DFT results

Ag4CoSc5 (space group P4/mmm)
functional: PBEsol+SOC
density of states within about 0.2 eV of the Fermi level: 0.870 states/eV per atom
largest spin moment on one atom: 0.826 μB
largest orbital moment on one atom, in size: 0.052 μB

NiTi (space group P21/m), (001) surface, 13.9 Å film
functional: HSE12s
density of states within about 0.2 eV of the Fermi level: 0.403 states/eV per atom

Co2PtNi2 (space group I4/mmm), (110) surface, 3.6 Å film
functional: HSE03
remark: doubtful: the cells may be in different spin or electronic states, so their differences needn't come from the stated change
density of states within about 0.2 eV of the Fermi level: 0.320 states/eV per atom
spin polarisation near the Fermi level: -16.17 %
largest spin moment on one atom: 2.211 μB

GeMnTa(10-10) surface (space group P-62m), thickness t = 16.7 Å
functional: HSE12s
density of states within about 0.2 eV of the Fermi level: 0.337 states/eV per atom
spin polarisation near the Fermi level: 20.93 %
largest spin moment on one atom: 4.066 μB